DFT results

Ta<sub>2</sub>MoO<sub>6</sub> [P4<sub>2</sub>/mnm] by hybrid DFT (HSE06) => E<sub>f</sub> -2.46 eV atom⁻¹